formula	method	remark	adsorption energy (negative if bound) [eV]	formation energy (against Al(s), CH4(g), NH3(g) and H2(g)) [eV]
AlH3(N(CH3)3) adsorbed on Al-terminated D023-ZrAl3(110)	rev-vdW-DF2	this method missed its lab check; some starts fell apart, so it may be short-lived	-1.72	0.88